| Crystal | Symmetry | Functional | Result |
|---|---|---|---|
| NaLiSe | Pnma | r²SCAN | average volume per atom 19.5 Å³/atom |
| cubic BiNaRb2Br6 | Fm-3m | r2SCAN+rVV10 | average volume per atom 35.8 Å³/atom |
| Li2CuTaTe4 | P222 | r2SCAN+rVV10 | D_calc 5.52 g cm⁻³; energy relative to competing phases 91 meV per atom; atomisation energy per atom 3.78 eV/atom |
| tetragonal TlRbGeTe4 | I-4 | r2SCAN+rVV10 | D_calc 5.36 g cm⁻³; atomisation energy per atom 2.83 eV/atom |
| YAlCO | P63mc | r²SCAN | net spin moment 0.00 μB per atom |
| hexagonal CoO (cobalt monoxide) | P6_3/mmc | r2SCAN+U | maximal altermagnetic spin-splitting energy 0.47 eV; average AM spin splitting 0.086 eV; energy gain of the most stable altermagnetic configuration over the lowest non-altermagnetic one 38.8 meV per magnetic atom |
| tetragonal SnCuCsAs2 | I-4m2 | HSE | theoretical E_gap 0.00 eV |
| post-perovskite MgGeO3 | Cmcm | r²SCAN | net spin moment 0.00 μB per atom |